Simulation summary

Calculations on SiH3I* → SiH2I* + H* on the Si-terminated tetragonal WSi2(112) surface with rev-vdW-DF2 (remark: DFT didn't follow the whole path) yield a Si-H separation at the saddle point for the dissociating bond of 1.57 angstrom, a magnitude of the imaginary vibrational wavenumber at the saddle point, slab kept rigid of 214 cm⁻¹, a net Bader charge of the adsorbate at the transition state of -0.10 e and an E_ZPE(TS) − E_ZPE(IS) of -0.07 eV.